Computed values

Within rev-vdW-DF2, the elementary step H2O* → OH* + H* on Ru(0001) precovered with 1.9 cyclopentadienyl groups per nm² (1.59 nm² cell) (remark: this method missed its lab check on clean surfaces' barriers; the clean surface's cell may differ in width) is found to have a transition-state energy relative to that on the clean surface, both referenced to the gas phase of -0.09 eV.